{"compound": "NiCoMo6B6", "space_group": "C2/m, No. 12", "method": "PW91", "remark": "doubtful: it includes the strain energy of another functional's geometry", "E_f [eV/atom]": -0.51}
{"compound": "Ga4In8PNSb10", "space_group": "P3m1, No. 156", "method": "DFT (PBE)", "remark": "doubtful: it includes the strain energy of another functional's geometry", "E_f [eV/atom]": -0.01}
{"compound": "MoZrN2", "space_group": "P-6m2, No. 187", "method": "DFT (PBE)", "E_f [eV/atom]": -0.86}
{"compound": "GaAlCdTe4", "space_group": "I-4, No. 82", "method": "DFT (PBEsol)", "E_f [eV/atom]": -0.36}
{"compound": "Ag4Li3Zn", "space_group": "Im-3m", "method": "DFT (PBEsol)", "E_f [eV/atom]": -0.18}
{"compound": "rhombohedral GeSe", "space_group": "R3m", "method": "DFT (r2SCAN)", "remark": "doubtful: it includes the strain energy of another functional's geometry", "E_f [eV/atom]": -0.16, "measured": "GeSe (Pnma): formation enthalpy -50.3 kJ/mol (298.15 K)"}
{"compound": "VGaC2", "space_group": "P63mc, No. 186", "method": "PET-OMAD-S (machine-learned potential)", "E_f [eV/atom]": 0.39}
{"compound": "SnHfSe2S2", "system": "freestanding sheet", "method": "DFT (PBE)", "E_f [eV/atom]": -0.85}
{"compound": "ordered Hg0.375Zn0.625S", "space_group": "Pm, No. 6", "method": "DFT (PBE)", "remark": "doubtful: it includes the strain energy of another functional's geometry", "E_f [eV/atom]": -0.52}
{"compound": "AgNa3O2", "space_group": "R-3c, No. 167", "method": "DFT (PBE)", "E_f [eV/atom]": -0.95}
{"compound": "ZnMg2CdO4", "space_group": "Amm2, No. 38", "method": "MACE-MPA-0+D3(BJ) (machine-learned potential)", "E_f [eV/atom]": -2.05}
{"compound": "ThNi", "space_group": "Pnma", "method": "DFT (PBEsol)", "E_f [eV/atom]": -0.42}
{"compound": "GeSi2N4", "space_group": "P21/m", "method": "DFT (PBE)", "E_f [eV/atom]": -0.73}
{"compound": "MoW2S3Se3", "space_group": "Cm, No. 8", "system": "freestanding sheet, number of layers: 1", "method": "vdW-DF2", "E_f [eV/atom]": -0.63}
{"compound": "HfRe2", "space_group": "P63/mmc", "method": "optB88-vdW", "remark": "doubtful: it includes the strain energy of another functional's geometry", "E_f [eV/atom]": -0.40}
{"compound": "ScSbTe3", "space_group": "P2/m, No. 10", "method": "PBE+D3(BJ)", "E_f [eV/atom]": -0.65}
{"compound": "SnBiSbTe4", "space_group": "R3m", "system": "sheet, 1 layer", "method": "r2SCAN+rVV10", "remark": "doubtful: it includes the strain energy of another functional's geometry", "E_f [eV/atom]": -0.19}
{"compound": "Ni2GeSi", "space_group": "P21/m", "method": "DFT (r2SCAN)", "E_f [eV/atom]": -0.36}
{"compound": "LaCI", "space_group": "C2/m", "system": "sheet, 1 layer", "method": "PET-OMat-S (machine-learned potential)", "remark": "doubtful: it includes the strain energy of another functional's geometry", "E_f [eV/atom]": -1.02}
{"compound": "3R-MoSe2", "space_group": "R3m", "system": "sheet, 1 layer", "method": "MACE-MPA-0+D3(BJ) (machine-learned potential)", "E_f [eV/atom]": -0.61}
{"compound": "Nb2TaCN2", "space_group": "Immm, No. 71", "method": "vdW-DF-cx", "remark": "doubtful: it includes the strain energy of another functional's geometry", "E_f [eV/atom]": -1.03}
{"compound": "AlBPN", "space_group": "Pmc21, No. 26", "method": "DFT (PBEsol)", "E_f [eV/atom]": -0.61}
{"compound": "SnTiSe4", "space_group": "Imma, No. 74", "method": "DFT (PBEsol)", "E_f [eV/atom]": -0.69}
{"compound": "CuFeSe2", "space_group": "P3m1", "method": "MACE-MPA-0 (machine-learned potential)", "E_f [eV/atom]": -0.11}